Calculations on InCu3 (0001) (space group P6_3/mmc) (10.7 Å thick layer) with WC yield a calculated band gap of 0.00 eV.
Calculations on Sn2GeSi (10-10) (space group P-3m1) (d_slab = 7.3 Å, hydrogen termination) with r2SCAN yield a calculated band gap of 0.00 eV.
With HSE06, we obtain for Ir2FeTi3 (110) (space group P4/mmm) (10.3 Å thick layer) a calculated band gap of 0.00 eV.
With r²SCANh, we obtain for La3Al3Ga2SnO14 (space group P321) a calculated band gap of 5.30 eV.
With HSE06, we obtain for SnNbTiHf (110) (space group P4mm) (9.9 Å thick layer) a calculated band gap of 0.00 eV.
With PBEsol, we obtain for the (110) surface of Sc5RhGa4 (space group P4/mmm) (9.3 Å film) a calculated band gap of 0.00 eV.
With HSE06, we obtain for Al2Y3S6 (space group C2/m) a calculated band gap of 0.00 eV.
With HISS, we obtain for a slab model of the (010) surface of InTl4I5 (~10 Å thick, outermost In replaced by Na) a calculated band gap of 2.73 eV.
When SnCa2O4 (Pbam) is measured, the band gap is 5.05 eV. Calculations on SnCa2O4 (space group Pbam) with r²SCAN+rVV10 yield a calculated band gap of 3.51 eV.
With MVS, we obtain for the (110) surface of WSnS3Te (space group Imm2) (10.5 Å film) a calculated band gap of 0.00 eV.
Calculations on MnTaGe (space group P-62m) with HSE06 yield a calculated band gap of 0.00 eV.
In experiments on VB (Cmcm), the band gap is 0 eV (metallic, no gap). Calculations on VB (space group I4_1/amd) with r²SCAN+D3(BJ) yield a calculated band gap of 0.00 eV.
With r2SCAN, we obtain for Ru3FeY2As2P2 (space group C2) a calculated band gap of 0.00 eV.
With HSE06, we obtain for an ultrathin sheet of GaTaOCl4 (space group C2) (thickness of 2 layers) a calculated band gap of 2.72 eV.
With HSE06, we obtain for YPo (001) (space group Fm-3m) (6.2 Å thick layer) a calculated band gap of 0.00 eV.
Calculations on TaSrF7 (space group P2_1/m) with MS-PBEl yield a calculated band gap of 6.06 eV.
With r²SCAN+rVV10, we obtain for Ga5Co2Sr (100) (space group Immm) (9.9 Å thick layer) a calculated band gap of 0.00 eV.
Calculations on Nb8Sc (space group I4/mmm) with HSE06 yield a calculated band gap of 0.00 eV.
With PBEsol+SOC, we obtain for UGeTe (space group I4/mmm) (remark: doubtful) a calculated band gap of 0.00 eV.
Calculations on LaYTa2O8 (space group C2) with DD-RSH-CAM yield a calculated band gap of 6.71 eV.
With LDA, we obtain for SnTe2 (10-11) (space group P-3m1) (9.3 Å thick layer) a calculated band gap of 0.00 eV.
Calculations on BeBaPH (space group P3m1) with HSE06 yield a calculated band gap of 2.12 eV.
Calculations on Al2CuPd2Y3Mg (space group Amm2) with HSEsol yield a calculated band gap of 0.00 eV.
Calculations on a slab model of the (11-20) surface of InNbS2 (~8 Å thick, outermost Nb replaced by Sb) with HSE06 yield a calculated band gap of 0.00 eV.